{"compound": "CoPdAs", "space_group": "P4/nmm, #129", "method": "DFT-r2SCAN", "bulk modulus [GPa]": 175}
{"compound": "MgRhAs", "space_group": "P-62m", "method": "DFT-r2SCAN", "bulk modulus [GPa]": 132}
{"compound": "Ti2PtAl", "space_group": "Immm, #71", "method": "DFT-r2SCAN", "net magnetic moment [μB per atom]": 0.00}
{"compound": "Y5PS5", "space_group": "C2/m, #12", "method": "DFT-r2SCAN", "field gradient Vzz (P) [×10²¹ V/m²]": -0.64, "field gradient's asymmetry (P)": 0.69}
{"compound": "UIr2Si2", "space_group": "I4/mmm", "method": "DFT-r2SCAN", "states at the Fermi level per eV per atom of its element (U 6d)": 0.39, "states at the Fermi level per eV per atom of its element (U 5f)": 0.72, "states at the Fermi level per eV per atom of its element (Ir 5d)": 0.23, "states at the Fermi level per eV per atom of its element (Si 3p)": 0.10}
{"compound": "KNaCeF6", "space_group": "P-3, #147", "method": "DFT-r2SCAN", "electron mass (in the ab plane) [m_e]": 36}
{"compound": "Ni12Cu2Si7", "space_group": "P-6, #174", "method": "DFT-r2SCAN", "volume [Å³ per atom]": 10.9}
{"compound": "Mg2Zr2CuAgAu2", "space_group": "P-4m2", "method": "DFT-r2SCAN", "unscreened plasma energy of free electrons [eV]": 3.98, "least unscreened plasma energy over polarisations [eV]": 3.90, "lowest plasmon [eV]": 12.77, "plasmonic quality −ε1/ε2 at 633 nm": 0.01, "sunlight absorbed by an opaque piece [%]": 44, "daylight through a 10 nm film [%]": 33}
{"compound": "RbBaBiO4", "space_group": "I4mm, #107", "method": "DFT-r2SCAN", "field gradient Vzz (Rb) [×10²¹ V/m²]": -0.12, "field gradient's asymmetry (Rb)": 0.00, "quadrupole coupling size (Rb) [MHz]": 0.387, "highest NQR line (Rb) [MHz]": 0.193, "field gradient Vzz (Ba) [×10²¹ V/m²]": -4.78, "field gradient's asymmetry (Ba)": 0.00}
{"compound": "Ag7ZnF12", "space_group": "R-3, #148", "method": "DFT-r2SCAN", "log moment slope with log volume": 0.07, "hydrostatic bulk modulus [GPa]": 22.2}
{"compound": "OsGa3", "space_group": "P42/mnm, #136", "method": "DFT-r2SCAN", "mean electron effective mass [electron masses]": 0.75}
{"compound": "SrAgSbTe3", "space_group": "P21/m, #11", "method": "r2SCAN+rVV10", "elastic constant (C46) [GPa]": -0.4}